{"compound": "vanadium molybdenum oxide (V3MoO6)", "space_group": "No. 146", "method": "Meep, on r²SCAN+U with the gap of HSE06", "wire-grid extinction ratio at 248 nm [dB]": 17.3, "wire-grid transmittance at 248 nm [%]": 57}
{"compound": "La5Se4Br", "space_group": "No. 166", "method": "r²SCAN+rVV10", "volume [Å³/atom]": 28.2}
{"compound": "barium manganese sulfide (Ba2MnS3)", "space_group": "No. 62", "method": "time-dependent r²SCAN", "main peak of electron energy loss by TDDFT [eV]": 24.3}
{"compound": "RhBi2", "space_group": "P-1", "method": "r²SCAN+D4", "magnetic moment [μB/atom]": 0.00}
{"compound": "LiVO3", "space_group": "R-3", "system": "temperature: 900, bands: hse06, carriers: electrons, doping: 19", "method": "perturbation theory (r²SCAN)", "electronic permittivity, as AMSET was given it": 5.0}
{"compound": "La4N3F", "space_group": "No. 65", "method": "r2SCAN", "magnetic moment [μB/atom]": 0.00}
{"compound": "gallium aluminum antimonide (GaAl4Sb5)", "space_group": "No. 44", "method": "HSEsol", "volume [Å³/atom]": 28.7}
{"compound": "KInSe2", "space_group": "I-42d", "method": "r²SCAN with independent particles and HSE06's gap, where absorption reaches 1 per μm", "photon energy at which absorption reaches 1 per μm [eV]": 2.39}
{"compound": "Na-Sn-Bi compound Na4Sn2Bi5", "space_group": "No. 10", "system": "(210) surface plane", "method": "r²SCAN+rVV10", "remark": "perhaps lowered by a distortion", "surface energy [J/m2]": 0.35}
{"compound": "Y5Se4S", "space_group": "I4/mmm", "method": "r²SCAN+rVV10", "volume [Å³/atom]": 23.1}
{"compound": "Sr2Ga2TaSbO10", "space_group": "No. 2", "method": "Meep, on r²SCAN with the gap of HSE06", "wire-grid extinction ratio at 193 nm [dB]": 13.1, "wire-grid transmittance at 193 nm [%]": 42}
{"compound": "Al2GeSe", "space_group": "No. 122", "method": "HSE06", "formation energy [eV/atom]": -0.43}